First-principles data

Ti(Mg)–V(Mg) in rock-salt MgO (charge -2, spin 1, about C2v symmetry, nucleus: O with 6 Mg at 2.07 to 2.18 Å, 4.7 Å from the atom with the most spin, mean of 4 alike) was studied in r2SCAN on HSE06 geometries (remark: in a test radical the isotropic part was over 25% off the all-electron value), where its isotropic ¹⁷O HFCC equals -0.44 MHz and its A_dip(¹⁷O) (A∥ = A_iso + 2A_dip) equals -0.13 MHz.
A C atom (bonded to H and 2 C; one of 5 alike) of intact adsorbed aniline on hydroxylated m-HfO2(001) at a bridging OH coverage of 7.6 nm⁻² (coverage 0.95 per nm²) was studied in r2SCAN on r2SCAN+rVV10 geometries, where its ground-state Bader charge of C equals 0.02 e, its QTAIM charge of C in the presence of the core hole, including the hole's charge equals -1.25 e, its Bader electrons gained by the adsorbate upon core-hole creation (overestimates the charge transfer) equals 0.10 and its range (max − min) of C 1s shifts over like atoms in the initial-state approximation equals 0.18 eV.
Within RPBE//rev-vdW-DF2, the reaction Ru(tmm)(CO)3* → Ru(tmm)(CO)2* + CO* on Al-terminated RuAl(100) precovered with 14.9 Al per nm² (1.61 nm² cell, tmm: trimethylenemethane) (remark: the surface itself rearranges; an adsorbed state may be short-lived; the saddle has no imaginary mode on a rigid slab; the layer is metastable; the reactant is unbound in this method, so this means little; the top lies below the separated reactants or products) is found to have an activation energy (Ea) relative to the adsorbed reactant state of -0.03 eV.
Within r2SCAN+rVV10, the reaction Si(SiH3)4(g) → Si(SiH3)3* + SiH3* (dissociative adsorption) at the two atoms of one dimer (bare Ge and bare Ge) on otherwise H-covered Ge(001)-2×1 (2.56 nm² cell) (remark: this method missed its lab check on barriers; a lower path may exist) is found to have a barrier height referenced to the adsorbed state of 0.82 eV, a ΔE‡ measured from the infinitely separated reactants of 0.21 eV, an activation energy for the back reaction of 2.49 eV and a max(Ej − Ei) over all states i and later states j of the reaction path of 0.82 eV.
Within r²SCAN, a Zn atom (neighbours O at 1.89, 1.95, 1.97 and 2.00 Å; nearest metal Ga at 3.10 Å; 3.9 Å from the defect) at an O vacancy holding one H (charge 0; as H on metal; the missing O was bonded to 4 Zn; nearest metals Zn at 1.8 Å, Zn at 2.2 Å, Zn at 2.8 Å, Zn at 2.9 Å and In at 3.4 Å) in amorphous In-Ga-Zn-O (In:Ga:Zn = 1:3:6) (remark: not checked against measurements; a learned potential made the glass; it may ionize in a larger cell; the isotropic part lacks core polarization; this form is never the stable one in HSE06) is found to have an isotropic part of the ⁶⁷Zn hyperfine interaction of 16.5 MHz, a principal value of A(⁶⁷Zn) with the smallest magnitude of 15.5 MHz, a zinc-67 principal hyperfine parameter A of intermediate magnitude of 15.8 MHz and a principal value of A(⁶⁷Zn) with the largest magnitude of 18.0 MHz.
Within r2SCAN+rVV10, the etch step (*Ge)(*Si)(*SiH)GeF + HF(g) → (*Ge)(*SiH)GeF2 + *SiH (HF breaking the Ge-Si back bond) on Si0.5Ge0.5(100)-(2×1), with one H on each dimer atom (at the Ge that starts bonded to F at 1.77, Si at 2.40, Si at 2.46 and Ge at 2.44 Å, whose 2.40 Å bond breaks, 1.22 nm² cell) (remark: one random arrangement of the alloy) is found to have a zero-point energy correction to the barrier relative to the adsorbed reactant of -0.14 eV, a ZPE correction to the transition-state energy relative to the separated reactants of -0.07 eV, a ZPE(adsorbed reactant state) − ZPE(separated reactants) of 0.08 eV and a ΔZPE of reaction, from isolated reactants to product of 0.01 eV.
An O atom (bonded to 4 Zn; 2.83 Å from the defect) at an O vacancy holding one H (charge +1; as H on metal; the missing O was bonded to 5 Zn; nearest metals Zn at 2.1 Å, Zn at 2.1 Å, Zn at 2.4 Å, Zn at 2.4 Å and Zn at 2.8 Å) in amorphous oxide of Ga and Zn in the atomic ratio 1:5 was studied in HSE06 on r2SCAN geometries (remark: such values missed their lab check; a learned potential made the glass), where its ¹⁷O quadrupolar coupling constant C_Q equals 2.76 MHz.
Zr on Al's site next to Zr on Al's site in wurtzite AlN [P63mc] (charge -1, spin 1/2, about Cs symmetry, nucleus: Al with 4 N at 1.87 to 1.89 Å, 2.82 Å from the atom with the most spin, mean of 2 alike) was studied in HSE (remark: the isotropic part lacks core polarization), where its isotropic ²⁷Al HFCC equals 1.00 MHz and its b(²⁷Al) = (A∥ − A_iso)/2 equals 1.91 MHz.
Within r²SCAN, an O atom (bonded to 1 In, 1 Ga and 1 Zn at 1.87 to 2.14 Å) in amorphous In-Ga-Zn-O (In:Ga:Zn = 2:3:1) (defect-free, quenched sample 7) (remark: such values missed their lab check; a learned potential made the glass) is found to have a ¹⁷O quadrupolar coupling constant C_Q of -4.42 MHz and a quadrupolar asymmetry parameter ηQ of 0.73.
Within r2SCAN with half a core hole, an O atom (neighbours In at 2.06 Å (which has 5 O), In at 2.09 Å (6 O), In at 2.15 Å (6 O)) in amorphous oxide of In and Zn in the atomic ratio 2:1 (defect-free, quenched sample 7, 1 eV broadening, energy scale calibrated to ZnO's measured peak) (remark: not checked against measurements; a learned potential made the glass) is found to have an O K-edge XAS peak cross-section (1st of 2 peaks) of 1.05 Mb and an O K-edge XAS peak cross-section (peak 2 of 2) of 0.61 Mb.
Vacancy-mediated migration of Mo in V2N [#162] (on V's site, paired with a vacancy of V) was studied in RPBE on r2SCAN geometries (remark: the same calculation in r2SCAN missed its lab check; a lower path may be missing), where its activation energy of diffusion at a fixed vacancy concentration equals 2.36 eV.
Within r²SCAN, an unsupported (11-20) film with a thickness of 0.85 nm, made of Al3Ir [#194] (4 atomic layers) (remark: not checked against measurements) is found to have an excess energy with respect to bulk at 0 K of 0.316 eV/atom and a surface excess energy based on nominal area at 0 K of 1.42 J/m².
CF4 on bare La2O3(0001) in its hexagonal polymorph (coverage 0.83 per nm², intact) was studied in HSE06-D3//r2SCAN+rVV10 (remark: not checked against measurements), where its Ead (negative values indicate attraction to the surface) equals -0.24 eV.
gaseous CoO2 (name: cobalt dioxide) was studied in binary-encounter-Bethe (BEB) theory on G0W0 levels//ωB97X-D3(BJ) (remark: not checked against measurements; a ground state's spin is unsure; spin-contaminated), where its peak electron-impact TICS equals 6.61 Å² and its electron impact energy at maximum σ_ion equals 106 eV.
Within HSE, Sb on Ge's site next to a vacancy of O in rutile GeO2 [P42/mnm] (in its lowest form at each charge) (remark: the pair may not be bound; not checked against measurements) is found to have a CTL (+3/+1) referenced to the valence band edge, cell volume changed hydrostatically by -1.5% of 1.181 eV, a CTL (+3/+1) referenced to the valence band edge, cell volume changed hydrostatically by +1.5% of 1.266 eV, a Fermi level above EV at which the stable charge state changes between +3 and +1, with -2% biaxial strain in the (001) plane of 1.247 eV, a Fermi level above EV at which the stable charge state changes between +3 and +1, with +2% biaxial strain in the (001) plane of 1.234 eV, a defect level E(+3/+1) − Ev, uniaxially stressed along [100] to -1% strain of 1.232 eV and a defect level E(+3/+1) − Ev, uniaxially stressed along [100] to +1% strain of 1.229 eV.
K replacing Zn in tetragonal ordered Mg₀.₅Zn₀.₅Se [P4̄m2] (ordered phase of the alloy, optimal growth conditions for incorporation, chemical potentials of -2.2 eV (K) and -1.53 eV (Zn) relative to their elemental references) was studied in r2SCAN+rVV10 with HSE06 band edges (remark: not converged with the cell's size; not checked against measurements), where its defect formation energy at the valence band maximum (q = +1) equals 2.23 eV, its defect formation energy at the valence band maximum (q = -1) equals 2.96 eV and its ΔHf (EF = E_VBM + Eg/2) equals 1.48 eV.
Vacancy-mediated migration of Ta in HfC [#225] (on Hf's site, paired with a vacancy of Hf) was studied in PBEsol on r2SCAN geometries (remark: not checked against measurements; activation energies built on it missed their lab check), where its migration barrier in all three dimensions equals 6.43 eV and its energy of the highest solute–vacancy exchange transition state above the lowest-energy solute–vacancy pair equals 6.43 eV.
The ligand transfer O* + SiF4 → O-SiF3* + F*, which hands F to a top Si atom (originally bonded to 4 O) on amorphous SiO2 containing 1.4 free OH per nm² (1.45 nm² cell) was studied in HSE06-D3(BJ)//r2SCAN+rVV10 (remark: not checked against measurements; one patch of a glass that a learned potential made; the site is in a strained three-membered ring; the surface is metastable, as it has a lower form), where its adsorption energy before reaction (negative if bound) equals -0.43 eV and its reaction energy relative to the separated reactants equals -1.90 eV.
The reaction In-O + NH3 → In-NH2 + H-O of one molecule with one In-O bond in a-InGaZnO4 (lowest found in a search over such bonds) was studied in r2SCAN+rVV10 (remark: this method missed its lab check on reaction energies; a learned potential made the glass; the search is unsure in glasses with a metal; the attacked bond doesn't fully break; includes a lasting rearrangement of the glass), where its E(product) − E(empty glass) − E(free molecule) equals -0.20 eV.
Te(S) in zinc-blende ZnS was studied in DD-RSH-CAM, where its zero-phonon line (ZPL) for electron capture at q = +1 equals 3.69 eV, its E_rel (e⁻ capture at q = +1) equals 0.44 eV, its avg. phonon energy (e⁻ capture at q = +1) equals 27 meV, its lower-bound estimate of the Huang–Rhys parameter S for electron trapping in charge state +1 equals 16.2, its classical energy barrier to non-radiative electron capture by the defect in charge state +1 equals 6.02 eV and its emission maximum assuming radiative electron capture by a center of charge +1 equals 3.25 eV.
Within DD-PBE0 on HSE06 geometries, Ga(Zr)–Ti(Zr) in monoclinic ZrO2 [#14] (charge 0, spin 1/2, about C1 symmetry, nucleus: Zr with 7 O at 2.05 to 2.23 Å, 2.15 Å from the atom with the most spin) (remark: a lower, rearranged state exists) is found to have a spin density integrated over the atom's Voronoi cell of -0.015 electrons.
Within r²SCAN, Mg at the Σ9 (114)[1-10] symmetric tilt grain boundary in bcc W (substituting on the most compressed W site, one solute atom per 0.85 nm²) (remark: this method missed its lab check) is found to have a segregation energy relative to a substitutional site in bulk W (negative = favorable segregation) of -0.04 eV.
Within r²SCAN, an O atom (bonded to 3 Ga; 2.87 Å from the defect) at interstitial H (charge -1; as H on metal; nearest metals Ga at 1.6 Å, Ga at 2.3 Å, Ga at 2.4 Å, Ga at 2.8 Å and Ga at 3.0 Å) in amorphous oxide of In and Ga in the atomic ratio 1:5 (remark: not checked against measurements; a learned potential made the glass; usually not the lowest form at this charge; without the cell's charged background, about 0.2 eV higher per unit of positive charge; with the core hole its sign may differ) is found to have a ΔEB(O 1s, initial state) with respect to the pristine-film O average of 0.05 eV and an initial-state O 1s core-level binding energy shift relative to the same atom in the defect-free structure of -0.24 eV.
interstitial F in a stack of monoclinic ZrO2(010) between TiN(001) electrodes with 5.5 extra O per nm² (2.4 Å inside the electrode from interface 1, 9.2×10¹³ per cm²) was studied in LAK (remark: one site in one model; the defect moves or rebonds away from this site; not checked against measurements), where its ΔEf at the gate-electrode Fermi level, F2 molecules as reference equals 0.00 eV.
a single gold adatom at an A-type step, with its square microfacet, on Zn(0001) was studied in r2SCAN+rVV10, where its energy change on moving from the terrace to the foot of the step equals -1.079 eV.
Within CCSD(T) with measured sublimation enthalpies and rev-vdW-DF2's formation energy of the solid, the reaction 5 MoCl5(g) + 3/2 Si2Cl6(g) + 17 H2(g) → Mo5Si3(s) + 34 HCl(g) is found to have a ΔrH(298 K) of -2.05 eV.
Within optB88-vdW//rev-vdW-DF2, the decomposition of CO* into C* and O* over Rh(211) with a pre-existing adlayer of 9.4 CO/nm² (1.07 nm² cell) (remark: the same calculation in rev-vdW-DF2 missed its lab check on clean surfaces' barriers; the barrier may be too high, as the path starts above the reactants' lowest state) is found to have an activation energy (Ea) relative to the adsorbed reactant state of 2.68 eV, an ETS − E(separately adsorbed products) of 1.52 eV, a TS energy vs. gas-phase reactant of 1.19 eV and a transition-state destabilization relative to the clean surface, both energies referenced to the gas (positive = less stable) of 1.53 eV.
A Ga atom (bonded to 4 O; 3.33 Å from the defect) at interstitial H (charge -1; as H on metal; nearest metals Ga at 1.5 Å, Ga at 3.3 Å, Zn at 3.3 Å, Ga at 3.3 Å and Ga at 3.4 Å) in amorphous oxide of Ga and Zn in the atomic ratio 2:1 was studied in HSE06 on r2SCAN geometries (remark: such values missed their lab check; a learned potential made the glass; usually not the lowest form at this charge; includes a lasting rearrangement of the glass), where its ⁷¹Ga quadrupole coupling C_Q (eQV_zz/h) equals 8.1 MHz.
A free-standing 2.34 nm thick (110) film of AuAl2 [Fm-3m] (11 atomic layers, 300 K, current along [001]) was studied in PBEsol on rescaled r2SCAN geometries (remark: not checked against measurements), where its ballistic conductance per unit width at E − EF = -0.2 eV equals 19.5 G₀/nm, its ballistic conductance per unit width at E − EF = -0.1 eV equals 19.2 G₀/nm, its ballistic conductance per unit width at E − EF = +0.1 eV equals 16.7 G₀/nm and its ballistic conductance per unit width at E − EF = +0.2 eV equals 17.2 G₀/nm.
Within r²SCAN, an O atom (bonded to 3 In and 1 Ga; 2.55 Å from the defect) at interstitial H (charge +1; as a hydroxyl; nearest metals Ga at 2.5 Å, In at 2.6 Å, Ga at 2.6 Å, In at 2.7 Å and In at 2.8 Å) in amorphous In-Ga-Zn-O (In:Ga:Zn = 3:2:1) (remark: such values missed their lab check; a learned potential made the glass) is found to have a ¹⁷O quadrupolar coupling constant C_Q of 2.22 MHz and a quadrupolar asymmetry parameter ηQ of 0.47.
Vanadium on the Ti site in rhombohedral BaTiO3 [#160] was studied in r²SCAN, where its Bader charge of the V atom in charge state +1 equals 2.32 e, its Bader charge of the V atom in charge state 0 equals 2.16 e, its Bader charge of the V atom in charge state -1 equals 1.95 e and its Bader charge of the V atom in charge state -2 equals 1.76 e.
the reaction Ir(C2H4)2(Cp)* → Ir(C2H4)(Cp)* + C2H4* on Ir(211) precovered with 7.7 O per nm² (1.82 nm² cell) was studied in harmonic transition-state theory on r2SCAN+rVV10//rev-vdW-DF2 (remark: the same calculation in rev-vdW-DF2 missed its lab check on clean surfaces' barriers; may be too fast, as any rise to the separated fragments isn't counted), where its log₁₀ of the forward rate constant kf (s⁻¹) at 200 °C equals 4.3, its log₁₀ of the forward rate constant kf (s⁻¹) at 300 °C equals 5.9, its log₁₀ of the forward rate constant kf (s⁻¹) at 400 °C equals 7.1 and its log10(sr) at 300 °C, with sr the reactive sticking coefficient without blocking by the layer equals 0.0.